Calculated properties

[PBEsol+D3(BJ)] Bi1 Sb1 Se1 Te2 [P21/m, #11], 2D sheet, 1 layer (remark: doubtful: it includes the strain energy of another functional's geometry): formation energy from the elements = -0.08 eV atom⁻¹